Calculated properties

formula, theory, shortest distance across [Å], interface dipole [eV]
film of tetragonal TiSb2(110) on hexagonal AlN(11-20), r2SCAN+rVV10, 1.98, 0.78